DFT results

| Compound | Method | P-O internuclear distance to the outgoing ligand in the undissociated reactant [Å] | Total WMBO to the leaving ligand | Reciprocal of the compliance constant of the bond that breaks [N/m] | Bader charge of the leaving ligand in the reactant [e] | Bond snapping energy (electronic, unrelaxed fragments) [kJ mol⁻¹] |
|---|---|---|---|---|---|---|
| the gas-phase reaction PCl2(OiPr) → PCl2 + OiPr | PBE0-D3(BJ) | 1.584 | 0.94 | 507 | -0.74 | 381 |